Calculations on carbon interstitial migration in hexagonal BN (charge state -2) with HSE06 yield a migration barrier (within the (0 0 1) plane) of 1.06 eV.

With r2SCAN, we obtain for a dilute La solute in PrRhIn5 (P4/mmm) (remark: it replaces Pr) a heat of solution at saturation of 0.00 eV and a change of volume of 3.3 Å³ per solute atom.

Calculations on a scandium–titanium defect pair (Sc_Al–Ti_Al) in wurtzite AlN (P6_3mc, No. 186) with r2SCAN yield a lowest energy found relative to the nearest pair (charge +1, 4.37 Å apart) of 0.07 eV.

With r2SCAN+rVV10, we obtain for the (001) surface of orthorhombic tin sulfide (SnS) (Cmcm, No. 63) (SnS-terminated, with SnS beneath) an outer atoms move out from slab middle (Sn) of -0.02 Å and an outer atoms move out from slab middle (S) of -0.16 Å.